orthorhombic Li₂Sr₂CTe (#31), +1.6% uniaxial strain along [100], other dimensions held / PBEsol / average nearest-neighbour interatomic distance: 2.529 Å / shortest Te nearest-neighbour distance: 2.792 Å / distance from Te to its farthest first-shell neighbor: 3.375 Å
MnCoB2 (Pmn21) / PBE / mass density: 6.994 g/cm³ / average nearest-neighbour interatomic distance: 1.968 Å / cell parameter a: 3.021 Å / cell length b: 5.308 Å / c-axis length: 4.011 Å / Mn-site bond length averaged over the 7 nearest neighbours: 2.172 Å
tetragonal SiGe₂N₄ (#122), -1% biaxial strain in the (001) plane / HSE06@PBE / computed bandgap energy: 4.3 eV
rhombohedral perovskite KNbO₃ / HSE06@PBE / computed bandgap energy: 4.3 eV
tetragonal AgCuAl₄ (#123) / LDA / N(E) within ~0.2 eV of EF: 0.330 states/eV per atom
monoclinic AgMgAsS₃ (#9) / PBE (remark: doubtful) / directionally averaged hole effective mass (harmonic mean): 1.363 m0
trigonal PbCd₂SSe₂ (#164) / WC / compression modulus: 70 GPa
orthorhombic SrAl₂PbO₆ (#44) / PBE+U (remark: doubtful: the gap is so narrow that the bands may be inverted) / directionally averaged hole effective mass (harmonic mean): 1.081 m0
cubic Ba₂ScNbSe₆ (#225) / MACE-MPA-0 (machine-learned potential) / polycrystalline shear modulus in the Voigt-Reuss-Hill approximation: 14.55 GPa / Hill-averaged Young's modulus: 39.57 GPa / C11: 79.95 GPa / C12: 30.60 GPa / C44: 10.07 GPa / ν_VRH: 0.360
zinc-blende MnN, +2% biaxial strain in the (110) plane, other dimensions held / r2SCAN / strain-induced change in total energy: 13.69 meV/atom / mean in-plane stress σ∥ (positive = tensile): 11.55 GPa
cubic MnPd₂Li (#225) / MACE-MPA-0 (machine-learned potential) / average volume per atom: 14 Å³/atom
monoclinic La₂SO₆ (#15), -0.8% biaxial strain in the (010) plane / CHGNet 0.3.0 (machine-learned potential) / strain-induced change in total energy: 0.589 meV/atom / mean in-plane stress σ∥ (positive = tensile): -0.823 GPa